Compound; Symmetry; System; Functional; Remark; Result
amorphous indium gallium zinc oxide with an atomic ratio of In:Ga:Zn = 1:2:1; -; "O atom (bonded to 1 In, 1 Ga and 1 Zn; 3.85 Å from the defect) at interstitial H (charge -1; as a hydroxyl; nearest metals Ga at 2.4 Å, Zn at 2.6 Å, In at 3.0 Å, Ga at 3.1 Å and Ga at 3.5 Å)"; r²SCAN; "not checked against measurements; a learned potential made the glass; it may ionize in a larger cell; metals trap two of the electrons, and in HSE06 such forms are almost never as stable as charge +1; without the cell's charged background, about 0.2 eV higher per unit of positive charge; with the core hole its sign may differ"; "initial-state O 1s core-level shift (CLS) from the mean O binding energy in the defect-free film -0.37 eV; change in the atom's initial-state O 1s binding energy on introducing the defect 0.09 eV"
V_Ga + H near the interface of an amorphous HfO2 film on amorphous InGaZnO4; -; distance from interface 1 into the amorphous InGaZnO4: 1.0 Å; r²SCAN; "one site in one model; includes a wider rearrangement of the stack; not checked against measurements"; "Eb(H) at constant q = 0 (vs. free H atom, Eb > 0 means bound) 4.32 eV; Eb(H) at constant q = -1 (vs. free H atom, Eb > 0 means bound) 3.32 eV"
HfN; Fm-3m; Sn on N's site, rich limits set by the pure elements or spontaneous vacancies, ignoring other compounds; RPBE on r²SCAN geometries; not checked against measurements; "solution energy of Sn under Hf-rich conditions, relative to bulk Sn 7.31 eV; solution energy of Sn under N-rich conditions, relative to bulk Sn 8.08 eV"
amorphous Ga-Zn oxide (Ga:Zn = 1:5); -; Ga atom (bonded to 4 O at 1.83 to 1.91 Å), defect-free, quenched sample 6; r²SCAN; "such values missed their lab check; a learned potential made the glass"; "quadrupole interaction constant C_Q of the ⁷¹Ga nucleus 7.3 MHz; asymmetry parameter η of the electric field gradient tensor 0.33"
a shorted capacitor of wurtzite Ga0.67Sc0.33N (0001) between Ni-ended NiAl(001) electrodes; -; 8 cation planes thick, ordered alloy with zigzag chains of the rarer cation, CsCl-type NiAl strained to fit the film, abrupt single-domain model; LDA on r²SCAN+rVV10 geometries; the same calculation in HSE06 missed its lab check; "electron barrier height for polarization directed away from the interface 1.77 eV; Schottky barrier for electrons ΦBn (P toward the contact) 1.38 eV; Schottky barrier for holes ΦBp (P away from the contact) 1.30 eV; EF − EV at the interface that the polarisation points towards 1.70 eV"
gaseous YCl; -; name: yttrium monochloride; binary-encounter-Bethe (BEB) theory on G0W0 levels//ωB97X-D3(BJ); not checked against measurements; "total cross section for ionization by electron impact at 8 eV 1.05 Å²; total cross section for ionization by electron impact at 10 eV 2.27 Å²; total cross section for ionization by electron impact at 12 eV 3.25 Å²; total cross section for ionization by electron impact at 15 eV 5.06 Å²; total cross section for ionization by electron impact at 20 eV 7.15 Å²; total cross section for ionization by electron impact at 30 eV 9.08 Å²"
t-Hf0.25Zr0.75O2:Ga (P42/nmc) with 12.5% Ga on the cation sublattice and 3.12% charge-compensating V_O on the O sublattice; -; cell and ions relaxed to zero stress, single Zr21Hf7Ga4O62 SQS cell; r²SCAN; "not checked against measurements; the tetragonal cell is distorted, and is tetragonal only on average"; "shortest cell edge in the pseudocubic setting 5.069 Å; intermediate edge length of the pseudocubic cell 5.094 Å; pseudocubic long-axis length 5.165 Å"
amorphous ternary oxide containing indium and zinc in a mole ratio of 1 to 3; -; "H atom (of a hydroxyl; nearest O at 0.971 and 2.02 Å; its O has Zn at 2.01 Å (which has 4 O), Zn at 2.01 Å (5 O), Zn at 2.04 Å (4 O)) at interstitial H (charge +1; as a hydroxyl; nearest metals Zn at 2.2 Å, Zn at 2.3 Å, Zn at 2.5 Å, Zn at 2.7 Å and Zn at 2.7 Å)"; LAK on r²SCAN geometries; "such values missed their lab check, which had only other elements; a learned potential made the glass"; "²H quadrupole coupling constant C_Q 0.278 MHz; asymmetry parameter η of the electric field gradient tensor 0.05"